Within r²SCAN, the recoil ejection of GeCl from the surface of Ge(100)-(2×1):Cl with one Cl per dimer Ge atom (1.28 nm² cell at 0 K, GeCl group kicked as a whole at 50° from the outward normal and a random open azimuth, 3 Ge-Ge bonds to the surface, its Ge 2.03 Å below the highest atom) (remark: Bader's method divides the host's own bonds unreliably) is found to have a Bader charge of the kicked Ge (before the kick) of 0.48 e and a mean Bader charge of the Ge bonded to it (before the kick) of 0.15 e.